{"compound": "face-centered cubic titanium", "method": "MEAM (force field)", "structural energy difference ΔE relative to the hcp phase [meV per atom]": 11.14}
{"compound": "rhenium", "space_group": "Fm-3m, #225", "method": "EAM (force field)", "structural energy difference ΔE relative to the hcp phase [meV per atom]": 18.13}